CsRbGeCl₄ (I4mm), uniaxial [110] strain of +2%, laterally clamped / HSE06 hybrid DFT / calculated band gap: 2.38 eV
AgZnIn (F-43m) / DFT (PBEsol) / bulk modulus B_0: 69 GPa
Ta2Si3C4Ge (I-4m2) / revTPSS / calculated band gap: 0.00 eV
rutile WO₂ (P4₂/mnm) / HISS / electronic density of states near the Fermi level (within about 0.4 eV): 0.160 states/eV per atom
Ta-Mo compound TaMo₄ (I4/m) / HSE06 hybrid DFT / minimum optical phonon frequency ω_min at the Γ point (imaginary modes negative): 156.5 1/cm
V-Zn compound VZn₃ (Pm3̄m) / vdW-DF-cx / electronic density of states near the Fermi level (within about 0.2 eV): 0.477 states/eV per atom / average v_F: 3.720 10⁵ m/s
Zn-Ni-Ga compound ZnNi₂Ga (P4/mmm) / r2SCAN meta-GGA / ρ: 8.919 g cm⁻³ / mean nearest-neighbour distance: 2.504 Å / unit cell dimension a: 3.789 Å / c: 3.275 Å / avg. NN distance at the Zn site (12 neighbors): 2.562 Å
Mn-Fe-Ni compound MnFeNi₄ (Pmmm) / DFT (PBEsol) (remark: doubtful: it relaxed to a cell whose proportions differ from the given one's by over 8%) / atomic volume: 10.6 A^3/atom
tetragonal LaOF (P4/nmm) / HSE06+BSE (remark: doubtful) / ground-state direct-exciton binding energy: 1.053 eV / energy of the first bright exciton: 5.502 eV / refractive index at λ = 589 nm from the Bethe–Salpeter equation: 1.897
hafnium tungsten molybdenum silicide (HfW₂MoSi₄) (Pm) / DFT (PBEsol) / resistivity ρ at 300 K: 75.8 uOhm cm
SrHfPd2 (P4/mmm) / SevenNet-l3i5 (machine-learned potential) / bulk modulus B_0: 78 GPa
Cd-La-Y compound Cd₄LaY (F4̄3m) / mBEEF / heat of formation: -0.38 eV atom⁻¹